{"formula": "bixbyite In2O3(111) with a bridging hydroxyl coverage of 3.4 OH/nm²", "case": "reaction O-H* + SiMe3(NMe2) → O-SiMe3* + HNMe2 (first ligand exchange), 1.78 nm² surface cell", "xc": "HSE06-D3(BJ)//r2SCAN+rVV10", "remark": "r2SCAN+rVV10 missed its lab check on barriers; a lower path may exist; the saddle may be that of another motion", "energy barrier from a local minimum to a saddle point, largest along the path [eV]": 0.83, "ΔE_TS with reactants at infinite separation as reference [eV]": -0.23, "activation energy of the reverse step, largest rise from a minimum to a saddle [eV]": 0.72}
{"formula": "adsorbate-free 4H-SiC(11-20)", "case": "etch step CCl4(g) → CCl3 (on 1 Si) + Cl (on 1 Si), where the CCl3 is held only through its Cl, with no bond from its C to the surface (CCl4 breaking its C-Cl bond), 1.07 nm² surface cell", "xc": "r2SCAN+rVV10", "remark": "not checked against measurements", "activation barrier relative to the adsorbed state [eV]": 0.04, "saddle-point energy relative to the separated reactants [eV]": -0.82, "overall activation barrier (maximum energy increase from any state to a subsequent one) [eV]": 0.04}
{"formula": "H-Ge(111) surface with each top Ge atom singly terminated", "case": "etch step (*Ge)Si(OH)3 + H2O(g) → *GeH + Si(OH)4(g) (H2O breaking the last Si-Ge back bond), 1.25 nm² surface cell", "xc": "r2SCAN+rVV10", "remark": "this method missed its lab check on barriers", "activation barrier relative to the adsorbed reactants [eV]": 1.15, "saddle-point energy relative to the separated-reactant asymptote [eV]": 0.63, "E_a,rev (from adsorbed products) [eV]": 1.55}
{"formula": "α-cristobalite SiO2(101) with 4.9 F per nm²", "case": "etch step (*O)3SiF + H(g) → (*O)2SiF• + *OH (H• breaking the Si-O back bond, from the O side), 1.63 nm² cell", "xc": "rev-vdW-DF2//r2SCAN+rVV10", "remark": "r2SCAN+rVV10 missed its lab check on barriers; a lower path may exist; semilocal DFT tends to lower or remove radicals' barriers", "activation barrier relative to the adsorbed reactants [eV]": 1.44, "saddle-point energy relative to the separated-reactant asymptote [eV]": 1.37, "activation energy of the reverse reaction [eV]": 0.60, "overall reaction barrier, taken as the greatest climb from any state to one after it [eV]": 1.44}
{"formula": "Si(100)-(2×1), with one I on each dimer atom", "case": "etch step (*Si)2(*SiI)SiI + HF(g) → (*Si)2SiIF + *SiHI (HF breaking the Si-Si dimer bond), 1.18 nm² cell", "xc": "rev-vdW-DF2//r2SCAN+rVV10", "remark": "r2SCAN+rVV10 missed its lab check on barriers; a higher saddle may lie on the way; a lower path may exist; includes the strain of a crowded layer", "activation barrier relative to the adsorbed reactants [eV]": 2.21, "saddle-point energy relative to the separated-reactant asymptote [eV]": 2.00, "activation energy of the reverse reaction [eV]": 1.78}
{"formula": "hydroxylated rutile SnO2(110) with 4.7 terminal OH and 4.7 bridging OH per nm²", "case": "reaction O-InCl2* + H2O → O-InCl(OH)* + HCl (co-reactant's ligand exchange; following O-H* + InCl3 → O-InCl2* + HCl; the grafted In is bonded to one O and one OH of the surface), 1.29 nm² surface cell", "xc": "ωB97M-V//r2SCAN+rVV10", "remark": "r2SCAN+rVV10 missed its lab check on barriers; sensitive to the slab's thickness", "activation barrier relative to the adsorbed state [eV]": 1.19, "ΔE_TS with reactants at infinite separation as reference [eV]": 0.29, "E_a,rev (from adsorbed products) [eV]": 0.04}
{"formula": "AlN (0001) growth surface, 2×2, with N adatoms and H surface coverage", "case": "reaction Ga(C2H5)3(g) + H* → Ga(C2H5)2* + C2H6(g) (exchange with a surface group; the molecule's C atom bonds to the surface group's H atom, and the rest of the molecule stays on the surface) at a surface N adatom, 1.00 nm² surface cell", "xc": "RPBE//r2SCAN+rVV10", "remark": "not checked against measurements; a higher saddle may lie on the way; a lower path may exist; the saddle covers only a later part of the step", "forward barrier from the beginning of the reaction path [eV]": 1.31, "ΔE_TS with reactants at infinite separation as reference [eV]": 0.72}
{"formula": "β-Si3N4(0001) with respective NH2 and NH surface densities of 6.0 and 6.0 nm⁻²", "case": "reaction N-H* + N-B(NH2)2* → (N)2B(NH2)* + NH3 (condensation; following N-H* + BCl3 → N-BCl2* + HCl and then N-BCl2* + NH3 → N-BCl(NH2)* + HCl and then N-BCl(NH2)* + NH3 → N-B(NH2)2* + HCl; the grafted B is bonded to one NH of the surface), 1.50 nm² supercell", "xc": "rev-vdW-DF2//r2SCAN+rVV10", "remark": "not checked against measurements; a higher saddle may lie on the way; the saddle covers only part of the step", "activation energy [eV]": 1.52, "activation barrier for the reverse reaction, starting from the adsorbed products [eV]": 0.38}
{"formula": "(110)-oriented AlAs surface, otherwise free of adsorbates", "case": "reaction AsH3(g) + Cl* → AsH2* + HCl(g) (exchange with a surface group; the molecule's H atom bonds to the surface group's Cl atom, and the rest of the molecule stays on the surface) at a surface Al atom, an adjacent As capped with H, A_cell = 1.36 nm²", "xc": "RPBE//r2SCAN+rVV10", "remark": "not checked against measurements; the barrier may be largely the molecule's release from another site; the saddle may be that of another motion", "energy barrier relative to the adsorbed reactants [eV]": 1.68, "saddle-point energy relative to the reactant asymptote [eV]": 1.30, "activation barrier for the reverse reaction, starting from the adsorbed products [eV]": 0.05, "effective activation barrier E_eff (maximum height of any state above any preceding state, desorption included) [eV]": 1.70}
{"formula": "hydroxylated α-Al2O3(0001) with 15.3 bridging OH/nm²", "case": "reaction O-H* + FeCp2 → O-Fe(C5H5)* + CpH (first ligand exchange), 1.37 nm² surface cell", "xc": "r2SCAN+rVV10", "remark": "this method missed its lab check on barriers; a spin crossing wasn't calculated; its electronic state is in doubt", "activation barrier relative to the adsorbed state [eV]": 3.59, "ΔE_TS with reactants at infinite separation as reference [eV]": 2.82, "E_a,rev (from adsorbed products) [eV]": 1.47, "ΔE‡_overall, largest rise from any state to a subsequent one, desorption step included [eV]": 3.59}
{"formula": "Na2Si2O5 (amorphous)", "case": "reaction Si-O + HF → Si-F + H-O of one molecule with one Si-O bond, a single typical 1.67 Å bond between the attacked Si (bound to 4 O) and the leaving O (bound to 2 Si, bond angle 128°)", "xc": "r2SCAN on r2SCAN+rVV10 geometries", "remark": "barely checked against measurements; a learned potential made the glass; other bonds change too; probably about 0.2 eV too low, to judge by coupled cluster on molecules; the search is unsure in glasses with a metal; the highest of 2 saddles; includes the molecule's move from another atom, where it may react more easily", "E_a (from the molecule's lowest state next to the bond) [eV]": 1.67}
{"formula": "hydroxylated m-HfO2(-111) (2.3 terminal OH nm⁻², 2.3 bridging OH nm⁻²)", "case": "reaction O-H* + SnI4 → O-SnI3* + HI (first ligand exchange), 1.31 nm² supercell", "xc": "r2SCAN+rVV10", "remark": "this method missed its lab check on barriers", "energy barrier from an intermediate [eV]": 1.01, "saddle-point energy relative to the reactant asymptote [eV]": -0.87, "E_a,rev from an intermediate [eV]": 0.92, "effective activation barrier E_eff (maximum height of any state above any preceding state, desorption included) [eV]": 1.61}
{"formula": "a-Ta2O5 (4.7 OH/nm²)", "case": "etch step *Ta + *OH + HCl(g) + H2O(g) → *Ta-Cl + H2O(g) + H2O(g) (HCl turning OH into H2O, with H2O as the proton's relay), r(Ta–O) 1.90, 1.90, 1.90, 2.04, 2.09 and 2.10 Å in the initial state, 1.27 nm² cell", "xc": "r2SCAN+rVV10", "remark": "not checked against measurements; a higher saddle may lie on the way; one patch of a glass that a learned potential made; the saddle covers only a later part of the step; the surface is metastable, as it has a lower form", "activation barrier relative to the adsorbed reactants [eV]": 0.12, "saddle-point energy relative to the separated-reactant asymptote [eV]": -1.11}
{"formula": "Si0.5Ge0.5(100)-(2×1), with one F on each dimer atom", "case": "etch step (*Ge)(*Si)(*SiF)GeF + F(g) → (*Si)(*SiF)GeF2 + *Ge• (F• breaking the Ge-Ge back bond), at a site where one Ge atom starts bonded to F at 1.74, Si at 2.40, Si at 2.47, Ge at 2.44 Å, 1.22 nm² cell", "xc": "r2SCAN+rVV10", "remark": "this method missed its lab check on barriers; no saddle was found; one random arrangement of the alloy; semilocal DFT tends to lower or remove radicals' barriers", "barrier height measured from the initial state of the reaction path [eV]": 0.00}
{"formula": "amorphous SiO2 with one OH group to six Si (modelled as Si36O75H6)", "case": "reaction Si-OH + HBr → Si-Br + H2O of one molecule with one Si-OH bond, mean over 3 typical bonds", "xc": "r2SCAN+rVV10", "remark": "barely checked against measurements; the glass is a bond-switching model; probably about 0.2 eV too low, to judge by coupled cluster on molecules; a higher saddle may lie on the way; at some sites a higher saddle may lie on the way", "E_a (from the molecule's lowest state next to the bond) [eV]": 0.98}
{"formula": "uncovered Ta(110) surface", "case": "reaction MoCl4* → MoCl3* + Cl* (further dissociation; following MoCl5 → MoCl4* + Cl*; the grafted Mo is bonded to four Ta of the surface), 1.23 nm² surface cell", "xc": "rev-vdW-DF2//r2SCAN+rVV10", "remark": "not checked against measurements; a lower path may exist; the starting surface has a lower form", "activation barrier [eV]": 0.09}
{"formula": "bare wurtzite ZnO(10-10)", "case": "reaction AlCl3 → AlCl2* + Cl* (dissociative adsorption), 1.34 nm² supercell", "xc": "r2SCAN+rVV10", "remark": "this method missed its lab check on barriers", "energy barrier relative to the adsorbed reactants [eV]": 0.26, "saddle-point energy relative to the reactant asymptote [eV]": -3.53, "reverse barrier height [eV]": 0.22}
{"formula": "LiF(100) surface", "case": "ligand transfer F* + BF2Cl → Cl* + BF3, which hands Cl to a top Li atom (originally bonded to 5 F), 1.18 nm² surface cell", "xc": "RPBE//r2SCAN+rVV10", "remark": "r2SCAN+rVV10 missed its lab check on barriers; a lower path may exist; the saddle may be that of another motion", "activation barrier relative to the adsorbed state [eV]": 1.41, "saddle-point energy relative to the separated reactants [eV]": 1.29, "reverse activation barrier relative to the adsorbed products [eV]": 0.40}
{"formula": "uncovered Co(0001) surface", "case": "reaction Co(C5H5)(CO)* → Co(C5H5)* + CO* (further dissociation; following CoCp(CO)2 → Co(C5H5)(CO)* + CO*; the grafted Co is bonded to four Co of the surface), 0.84 nm² surface cell", "xc": "rev-vdW-DF2//r2SCAN+rVV10", "remark": "not checked against measurements", "activation barrier [eV]": 0.46, "E_a,rev (from an intermediate) [eV]": 0.29}
{"formula": "clean InAs(001) with the β2(2×4) reconstruction", "case": "reaction PH3(g) → PH2* + H* (dissociative adsorption) at the two atoms of one dimer (bare As and bare As), top dimer, 2.96 nm² surface cell", "xc": "RPBE//r2SCAN+rVV10", "remark": "r2SCAN+rVV10 missed its lab check on barriers", "activation barrier relative to the adsorbed state [eV]": 1.38, "ΔE_TS with reactants at infinite separation as reference [eV]": 1.28, "E_a,rev (from an intermediate) [eV]": 1.31}
{"formula": "clean RuO2(110)", "case": "reaction H2S → SH* + H* (dissociative adsorption), 1.18 nm² surface cell", "xc": "r2SCAN+rVV10", "remark": "this method missed its lab check on barriers; no saddle was found; r2SCAN+rVV10's magnetism here may be an artefact", "forward barrier from the beginning of the reaction path [eV]": 0.00}
{"formula": "InF3(01-12) surface", "case": "ligand transfer F* + Zn(CH3)2 → CH3* + ZnF(CH3), which hands CH3 to a top In atom (originally bonded to 6 F), 1.17 nm² surface cell", "xc": "RPBE//r2SCAN+rVV10", "remark": "r2SCAN+rVV10 missed its lab check on barriers; a barrierless path may exist; a lower path may exist; the saddle may be that of another motion", "activation barrier relative to the adsorbed state [eV]": -0.06, "saddle-point energy relative to the separated reactants [eV]": 0.66, "reverse activation barrier relative to the adsorbed products [eV]": 0.97}
{"formula": "fluorine-passivated β-Ga2O3(010) with 11.6 fluorine atoms per nm²", "case": "ligand transfer F* + Si(CH3)3(NMe2) → NMe2* + SiF(CH3)3, which hands NMe2 to a top Ga atom (originally bonded to 3 F and 2 O), 1.37 nm² surface cell", "xc": "HSE06-D3(BJ)//r2SCAN+rVV10", "remark": "r2SCAN+rVV10 missed its lab check on barriers; the surface is metastable, as it has a lower form", "activation barrier relative to the adsorbed state [eV]": 0.97, "saddle-point energy relative to the separated reactants [eV]": -0.73, "reverse activation barrier relative to the adsorbed products [eV]": 0.49}
{"formula": "otherwise clean GaN(11-20)", "case": "reaction H2O(g) + Cl* → OH* + HCl(g) (exchange with a surface group; the molecule's H atom bonds to the surface group's Cl atom, and the rest of the molecule stays on the surface) at a surface Ga atom, a neighbouring N bears H, 1.14 nm² cell", "xc": "rev-vdW-DF2//r2SCAN+rVV10", "remark": "not checked against measurements; no saddle was found; the barrier may be largely the molecule's release from another site", "energy barrier relative to the adsorbed reactants [eV]": 2.09}
{"formula": "β-ZrF4(100) with one additional formula unit of ZrF4", "case": "ligand transfer F* + SiCl3(CH3) → Cl* + SiFCl2(CH3), which hands Cl to the added Zr atom (originally bonded to 6 F), 1.54 nm² surface cell", "xc": "HSE06-D3(BJ)//r2SCAN+rVV10", "remark": "r2SCAN+rVV10 missed its lab check on barriers", "activation barrier relative to the adsorbed state [eV]": 0.71, "saddle-point energy relative to the separated reactants [eV]": 0.11, "reverse activation barrier relative to the adsorbed products [eV]": 0.91, "max_(i<j) (E_j − E_i) along the reaction path, including desorption [eV]": 0.74}
{"formula": "amorphous HfF4", "case": "ligand transfer F* + SiCl3(CH3) → Cl* + SiFCl2(CH3), which hands Cl to a top Hf atom (originally bonded to 6 F), 1.39 nm² cell", "xc": "RPBE//r2SCAN+rVV10", "remark": "r2SCAN+rVV10 missed its lab check on barriers; one site of one small amorphous model", "activation barrier relative to the adsorbed state [eV]": 0.76, "saddle-point energy relative to the separated reactants [eV]": 1.07, "reverse activation barrier relative to the adsorbed products [eV]": 0.68, "max_(i<j) (E_j − E_i) along the reaction path, including desorption [eV]": 1.07}
{"formula": "clean Si0.75Ge0.25(001)-(2×1) strained to Si (−1.0%)", "case": "reaction Bi (adatom) + Si (top layer) → Bi (top layer) + Si (adatom) (an adatom's exchange into the top layer), 2.36 nm² surface cell", "xc": "rev-vdW-DF2//r2SCAN+rVV10", "remark": "not checked against measurements; one random arrangement of the alloy", "activation barrier [eV]": 1.01, "reverse reaction barrier [eV]": 1.17}
{"formula": "Ti(0001) whose terrace holds 0.8 Br atoms per nm²", "case": "etch step *TiBr + *Br → TiBr2(g) (the Ti is an adatom, and takes Br from the terrace), 1.19 nm² surface cell", "xc": "r2SCAN+rVV10", "remark": "not checked against measurements; a higher saddle may lie on the way; a lower path may exist; other bonds change too; r2SCAN+rVV10's magnetism here may be an artefact", "activation barrier [eV]": 0.06, "reverse activation barrier relative to the adsorbed products [eV]": 0.06}
{"formula": "zinc blende ZnS(110), unpassivated", "case": "etch step CHF3(g) → CHF2 (on 1 S) + F (on 1 Zn) (CHF3 breaking its C-F bond), 1.22 nm² surface cell", "xc": "rev-vdW-DF2//r2SCAN+rVV10", "remark": "not checked against measurements", "activation barrier relative to the adsorbed state [eV]": 1.56, "saddle-point energy relative to the separated reactants [eV]": 1.32, "E_a,rev [eV]": 0.98, "overall activation barrier (maximum energy increase from any state to a subsequent one) [eV]": 1.56}
{"formula": "MgAl2O4 (amorphous)", "case": "reaction Mg-O + HF → Mg-F + H-O of one molecule with one Mg-O bond, at the bond with the most stable TS found", "xc": "PBE0-D3(BJ) on r2SCAN+rVV10 geometries", "remark": "barely checked against measurements; a learned potential made the glass; probably about 0.2 eV too low, to judge by coupled cluster on molecules; the search is unsure in glasses with a metal; the molecule may have easier ways to react; the attacked bond doesn't fully break; includes the molecule's move from another atom, where it may react more easily", "E_a (from the molecule's lowest state next to the bond) [eV]": 0.12}
{"formula": "GaAs(110) clean surface", "case": "reaction Bi(CH3)3(g) → Bi(CH3)2* + CH3* (dissociative adsorption; Bi(CH3)2 goes to the As atom and CH3 to the Ga atom) at two bonded surface atoms (bare Ga and bare As), 1.35 nm² surface cell", "xc": "r2SCAN+rVV10", "remark": "this method missed its lab check on barriers", "activation barrier relative to the adsorbed state [eV]": 1.19, "ΔE_TS with reactants at infinite separation as reference [eV]": 0.29, "reverse reaction barrier [eV]": 1.89, "effective energy barrier (largest climb from any state to any later state on the path) [eV]": 1.19}